Computed values

| formula | space group | case | method | largest single-site spin moment (m_max) [μB] |
|---|---|---|---|---|
| Ag4MnAuO5 | Cmcm | - | PBE+U | 3.850 |
| Mn₂AsPS₆ | - | 2D form, biaxially strained in plane by +1.5% | LDA | 3.666 |
| SrFe₂Sn₉ | P6/mmm, no. 191 | - | PBE | 2.150 |
| Cs₂CoP₂ | Cmcm, no. 63 | - | PBE | 1.030 |
| Sr₃Ti₂CrO₉ | Cmmm, no. 65 | - | r2SCAN | 2.060 |
| MgNiO₂ | P3m1, no. 156 | - | mBJ | 1.793 |
| Ca₂MoCrO₆ | P4/mmm, no. 123 | - | PBE+U | 2.830 |
| Ni₂Bi₃Sb | P2₁, no. 4 | - | PBE | 0.000 |